Calculated properties

monoclinic hafnium dioxide, As_Hf, total magnetization (μB): 0 for q = +1, 1 for q = 0
functional: HSE
remark: one charge is never the lowest (negative U)
transition level above valence band (+1/0): 2.82 eV
transition level below conduction band (+1/0): 2.90 eV

interstitial H near the interface of amorphous HfO2 on amorphous In3GaZn2O8, 3.0 Å into the amorphous In3GaZn2O8 from interface 1, bonded to 1 O at charge +1, bonded to 1 Ga + 1 In at charge -1
functional: HISS
remark: one site in one model; one charge is only metastable; the same calculation in HSE06 missed its lab check
transition level above valence band of amorphous In3GaZn2O8 (+1/0): 5.81 eV

the gas-phase silylation Al(CH3CH(CH3)O)(CH3)2 + SiH4 → Al(SiH3)(CH3)2 + CH3CH(CH3)OH
functional: PW6B95-D3(BJ)//ωB97X-D3(BJ)
remark: not checked against measurements
reaction enthalpy at 298 K: 141.0 kJ/mol

gas-phase dissociation SiMe(OMe)3 → SiMe(OMe)2 + OCH3
functional: B2GP-PLYP-D3(BJ)//ωB97X-D3(BJ)
remark: not checked against measurements
bond dissociation energy at 0 K: 5.24 eV

Pd₃Bi₂S₂ (space group C2/m), r2SCAN-optimized geometry, lattice parameters a > b > c
functional: r2SCAN with spin–orbit coupling
mean Fermi velocity: 4.84 ×10⁵ m/s

α-quartz silicon dioxide, (N_O–Cuᵢ) defect complex, charge -1, spin 1/2, about C1 symmetry, nucleus: Cu with 1 N at 1.90 Å, 1 Si at 2.31 Å and 1 O at 2.36 Å, part of the defect and with the most spin
functional: r2SCAN on HSE06 geometries
remark: not checked against measurements; this charge is never the stable one
quadrupole coupling eQVzz/h of ⁶³Cu: 62.5 MHz

acidic Si–O hydrolysis (cluster: Si(CH₃)(OH)₂-OSiH₃, model for: low-k SiCOH, etchant: aq. H₃O⁺), 1 M etchant, 3 more waters treated explicitly, associative channel
functional: r2SCAN-D4/SMD//B3LYP-D4
remark: this method missed its lab check; probably too high, as the hydronium must stay beside the bond
Gibbs energy of the reactant complex relative to the separated reactants (25 °C): 24.7 kJ/mol
Gibbs energy of the first transition state relative to the separated reactants (Si-O forms and 2 H transfers, 25 °C): 83.9 kJ/mol
Gibbs energy of the intermediate relative to the separated reactants (adduct, 25 °C): 85.2 kJ/mol
Gibbs energy of the second transition state relative to the separated reactants (Si-O breaks and H transfer, 25 °C): 82.8 kJ/mol
Gibbs energy of the product complex relative to the separated reactants (25 °C): 36.6 kJ/mol

gas-phase reaction Rh(EtCp)(CO)2 → Rh(EtCp)(CO) + CO
functional: r2SCAN-D4//PBE0-D3(BJ)
remark: not checked against measurements; the program warned about an electronic state; a ground state's spin is unsure
reaction enthalpy at 298 K: 248.8 kJ/mol